Calculated properties

LiCuHfSe3 (P2_1/m) by HSE => theoretical least direct gap 1.06 eV, theoretical band gap with spin-orbit coupling 0.99 eV, theoretical least direct gap with spin-orbit coupling 1.04 eV
RhZn6 (Cmmm) by r²SCAN => resistivity times mean free path along worst axis 13.9 ×10⁻¹⁶ Ω m²
CsTlFe2Br8 (P-1) by r2SCAN+U+rVV10 shifted to the HSE06 gap => onset of direct absorption at 1 per μm 3.01 eV, theoretical onset above band gap 0.10 eV, onset of direct absorption at 10 per μm 3.18 eV, direct absorption at 589 nm 0.00 per μm, efficiency of an ideal solar cell 0.5 μm thick by direct absorption 4.4 %
Li4Rh2TlIn (P-4m2) by r²SCAN => theoretical band gap with spin-orbit coupling 0.00 eV
Pd6Cu5Au (Cmmm) by r²SCAN => resistivity times mean free path along worst axis 12.0 ×10⁻¹⁶ Ω m²
Na2AgMgBr5 (Cmc2_1) by r2SCAN+rVV10 => volume 26.5 Å³/atom
Sr2Ag12Al5 (R-3m) by r²SCAN => colour CIELAB (L*) 87, colour CIELAB (a*) 1, colour CIELAB (b*) 6, colour CIELAB (C*) 6
CaMnCoAs2 (Cm) by r²SCAN => formation energy -0.67 eV/atom
C22H28MnN6O10S2 (P-1) by r2SCAN+rVV10 => electrons per atom (filled shells, C 2p) 2.4, band centre from the valence band top (filled shells, C 2p) -6.44 eV, electrons per atom (filled shells, O 2p) 4.9, band centre from the valence band top (filled shells, O 2p) -5.25 eV, electrons per atom (filled shells, S 3p) 3.9, band centre from the valence band top (filled shells, S 3p) -4.07 eV
HfFeCoSn (F-43m) by r²SCAN => volume 15.2 Å³/atom
VRu2Pt (P4/mmm) by r²SCAN => volume 13.7 Å³/atom
LaY2InC (P4/mmm) by r²SCAN => electrons per atom (filled shells, La 5d) 2.1, electrons per atom (filled shells, La 4f) 0.2, band centre from the Fermi level (filled shells, La 4f) -1.27 eV, electrons per atom (filled shells, Y 4d) 1.8, electrons per atom (filled shells, In 5s) 1.2, band centre from the Fermi level (filled shells, In 5s) -5.08 eV